DFT results

compound, symmetry, method, average volume per atom [Å3/atom]
H4 Si3, P3, r2SCAN, 14.3
Si1 Te4 Tl2 Zn1, I-42m, r2SCAN+rVV10, 30.2
Mn3Sb2S6, Cmc21, r2SCAN+rVV10, 20.6
Ti3Be4Si4, Immm, r2SCAN, 12.2
Ag6 Li1 Na1 Ni2 O12 Pd2, R3, r2SCAN+U, 11.8
Mg1 S2 Tm1, Fd-3m, r2SCAN, 18.7
Cl1 O2 P1, Pna21, HSE06, 22.1
cubic Laves phase TaBe2, -, PBEsol, 11.3